PBE0-D3(BJ)//ωB97X-D3(BJ) gives the gas-phase ligand exchange Ru(CH2CHCH2)2(cod) + Si2H6 → RuH(CH2CHCH2)(cod) + CH2CHCH2SiH2SiH3 (cod: 1,5-cyclooctadiene) (remark: not checked against measurements) an activation enthalpy at 298 K (from separated reactants, singlet path) of 97.0 kJ/mol.
ωB97M-V//ωB97X-D3(BJ) gives the gas-phase proton-transfer reaction Ta(NH2)3I2 + NH3 → Ta(NH2)4I + HI (remark: this method missed its lab check on activation energies; the saddle lies below the separated products) an activation enthalpy at 298 K (from separated reactants, singlet path) of 28.6 kJ/mol.
r2SCAN-D4//ωB97X-D3(BJ) predicts that the protonolysis reaction Co(CH2CHCH2)(CO)3 + HN(CH3)2 → Co(N(CH3)2)(CO)3 + CH3CHCH2 in the gas phase (remark: the same calculation in ωB97M-V missed its lab check on activation energies) has an activation enthalpy at 298 K (from separated reactants, triplet path) of 157.4 kJ/mol.
PW6B95-D3(BJ)//ωB97X-D3(BJ) predicts that the gas-phase proton-transfer reaction SiI3OCH3 + HI → SiI4 + CH3OH (remark: the same calculation in ωB97M-V missed its lab check on activation energies) has an activation enthalpy at 298 K (from separated reactants, singlet path) of 93.6 kJ/mol.
PBE0-D3(BJ)//ωB97X-D3(BJ) gives the gas-phase insertion NiCl2 + SiF2 → Ni(SiClF2)Cl (remark: the same calculation in ωB97M-V missed its lab check on activation energies; spin-contaminated) an activation enthalpy at 298 K (from separated reactants, singlet path) of 13.9 kJ/mol.
r2SCAN-D4//ωB97X-D3(BJ) gives the protonolysis reaction PtF6 + (CH3)3CNH2 → Pt((CH3)3CNH)F5 + HF in the gas phase (remark: the same calculation in ωB97M-V missed its lab check on activation energies; strong spin-orbit coupling is left out) an activation enthalpy at 298 K (from separated reactants, triplet path) of -46.0 kJ/mol.
ωB97M-V//ωB97X-D3(BJ) predicts that the gas-phase abstraction pathway from TaCl5 + GeH3 to TaCl4 + GeH3Cl (remark: this method missed its lab check on activation energies; strong spin-orbit coupling is left out) has an activation enthalpy at 298 K (from separated reactants, doublet path) of -25.5 kJ/mol.
r2SCAN-D4//ωB97X-D3(BJ) gives the gas-phase ligand exchange Cu(iPr-amd) + SiH2Cl2 → CuH + SiHCl2N(C(CH3)(NCH(CH3)2))(CH(CH3)2) (iPr-amd: N,N'-diisopropylacetamidinate) (remark: not checked against measurements; the saddle lies below the separated products) an activation enthalpy at 298 K (from separated reactants, singlet path) of -39.5 kJ/mol.
r2SCAN-D4//ωB97X-D3(BJ) predicts that the ligand redistribution InF3(g) + GeH4(g) → InHF2(g) + GeH3F(g) (remark: not checked against measurements) has an activation enthalpy at 298 K (from separated reactants, singlet path) of 4.3 kJ/mol.
r2SCAN-D4//ωB97X-D3(BJ) predicts that the gas-phase abstraction Mo((CH3)3CN)2Cl2 + CH3 → Mo(CH3C(CH2)(CH3)N)((CH3)3CN)Cl2 + CH4 (remark: the same calculation in ωB97M-V missed its lab check on activation energies) has an activation enthalpy at 298 K (from separated reactants, doublet path) of 37.1 kJ/mol.
ωB97M-V//ωB97X-D3(BJ) predicts that the gas-phase oxidative addition MoBr4 + CH4 → MoH(CH3)Br4 (remark: this method missed its lab check on activation energies; the saddle lies below the product) has an activation enthalpy at 298 K (from separated reactants, singlet path) of 220.7 kJ/mol.
ωB97M-V//ωB97X-D3(BJ) predicts that the gas-phase proton-transfer reaction RuHF4 + H2 → RuH2F3 + HF (remark: this method missed its lab check on activation energies; spin-contaminated) has an activation enthalpy at 298 K (from separated reactants, doublet path) of 182.7 kJ/mol.
ωB97M-V//ωB97X-D3(BJ) gives the gas-phase proton-transfer reaction Ir(OH)3F3 + H2O → Ir(OH)4F2 + HF (remark: this method missed its lab check on activation energies; strong spin-orbit coupling is left out) an activation enthalpy at 298 K (from separated reactants, quartet path) of 132.4 kJ/mol.
ωB97M-V//ωB97X-D3(BJ) gives the gas-phase protolysis Pt(CH3)(cod)(OH) + H2O → Pt(cod)(OH)2 + CH4 (cod: 1,5-cyclooctadiene) (remark: this method missed its lab check on activation energies) an activation enthalpy at 298 K (from separated reactants, singlet path) of 165.6 kJ/mol.
ωB97M-V//ωB97X-D3(BJ) predicts that the gas-phase abstraction Ru(chd)(CO)3 + Br → Ru(cyclo[CH2CHCHCHCHCH])(CO)3 + HBr (chd: 1,3-cyclohexadiene) (remark: this method missed its lab check on activation energies; the saddle lies below the separated products) has an activation enthalpy at 298 K (from separated reactants, doublet path) of -5.4 kJ/mol.
r2SCAN-D4//ωB97X-D3(BJ) predicts that the gas-phase proton-transfer reaction WO(NH2)3F + NH3 → WO(NH2)4 + HF (remark: the same calculation in ωB97M-V missed its lab check on activation energies; the saddle lies below the separated products) has an activation enthalpy at 298 K (from separated reactants, singlet path) of 67.1 kJ/mol.
PW6B95-D3(BJ)//ωB97X-D3(BJ) predicts that the gas-phase reaction Ru(dmpd)2 + C6H5OH → Ru(OC6H5)(dmpd) + Hdmpd (second reactant: a molecular model of a phenolic hydroxyl; surface modeled: an oxidised carbon mask, or a resist; Hdmpd: 2,4-dimethyl-1,3-pentadiene, dmpd: 2,4-dimethylpentadienyl) (remark: not checked against measurements; the saddle lies below the separated products; part of the path wasn't followed, so the barrier may be higher) has an activation enthalpy at 298 K (from separated reactants, singlet path) of 59.9 kJ/mol.
ωB97M-V//ωB97X-D3(BJ) predicts that the gas-phase insertion TaH3Cp2 + SiF2 → TaH2(SiHF2)Cp2 (remark: this method missed its lab check on activation energies) has an activation enthalpy at 298 K (from separated reactants, singlet path) of -10.1 kJ/mol.
ωB97M-V//ωB97X-D3(BJ) gives the gas-phase protolysis WO2Cl2 + CH3SH → WO2(CH3S)Cl + HCl (remark: this method missed its lab check on activation energies) an activation enthalpy at 298 K (from separated reactants, singlet path) of 55.7 kJ/mol.
r2SCAN-D4//ωB97X-D3(BJ) gives the gas-phase proton-transfer reaction Rh(NH2)2F4 + NH3 → Rh(NH2)3F3 + HF (remark: the same calculation in ωB97M-V missed its lab check on activation energies) an activation enthalpy at 298 K (from separated reactants, quartet path) of 47.4 kJ/mol.
r2SCAN-D4//ωB97X-D3(BJ) predicts that the abstraction Al(C2H5)3(g) + H(g) → Al(C2H4)(C2H5)2(g) + H2(g) (remark: the same calculation in ωB97M-V missed its lab check on activation energies) has an activation enthalpy at 298 K (from separated reactants, doublet path) of -35.3 kJ/mol.
PW6B95-D3(BJ)//ωB97X-D3(BJ) predicts that the ligand redistribution InF3(g) + SiCl(CH3)3(g) → InClF2(g) + SiF(CH3)3(g) (remark: not checked against measurements) has an activation enthalpy at 298 K (from separated reactants, singlet path) of -42.6 kJ/mol.
PBE0-D3(BJ)//ωB97X-D3(BJ) gives the gas-phase oxidative addition Ru(Me-amd)2(CO) + Si2H6 → Ru(Me-amd)2(SiH3)2(CO) (Me-amd: N,N'-dimethylacetamidinate) (remark: the same calculation in ωB97M-V missed its lab check on activation energies) an activation enthalpy at 298 K (from separated reactants, singlet path) of -20.1 kJ/mol.
PBE0-D3(BJ)//ωB97X-D3(BJ) gives the gas-phase proton-transfer reaction GeH3I + HI → GeH2I2 + H2 (remark: the same calculation in ωB97M-V missed its lab check on activation energies) an activation enthalpy at 298 K (from separated reactants, singlet path) of 128.1 kJ/mol.